Computed values

- Y2AuSn3 (space group Fmmm): r2SCAN L* 81, CIELAB red-green coordinate a* 2, CIE b* 5, chroma in the CIE L*a*b* colour space 6